First-principles data

Crystal; System; Method; Remark; Log10 of the uptake rate on WC(0001) over that on SiO2 (150 °C); Log10 of the uptake rate on WC(0001) over that on SiO2 (250 °C); Log10 of the uptake rate on WC(0001) over that on SiO2 (350 °C)
bare WC(0001), ending in W versus amorphous SiO2 with 4.1 OH per nm²; initial uptake of Mo(CO)6 with no inhibitor, precursor pressure at the surface 10 Pa; transition-state theory on rev-vdW-DF2//r2SCAN+rVV10 (no better than guessing on published processes); "this method missed its lab check on sticking probabilities; first steps on ideal surfaces, not a film's selectivity; one patch of a glass that a learned potential made; the slab has a lower form; this approach missed its lab check on selectivity; uptake on WC(0001) may be too high"; 11.6; 10.3; 9.3